Computed values

At the DFT (r2SCAN) level, LaYPd2As2O2 (P4mm) shows a ΔHf of -2.0 eV atom⁻¹.
At the DFT (r2SCAN) level, Y3Pa3Hf2O16 (C222) shows a net magnetic moment μ of 0.0 μB/atom.